Computed values

crystal  method  remark  energy of adsorption (negative = exothermic) [eV]  formation energy w.r.t. Al(s) + HCl(g) + HI(g) + H₂(g) [eV]
AlClI₂ on η2-CuAl(001), Al/Cu termination, axes chosen so that b < c < a  optB88-vdW//rev-vdW-DF2  the same calculation in rev-vdW-DF2 missed its lab check  -2.52  -5.58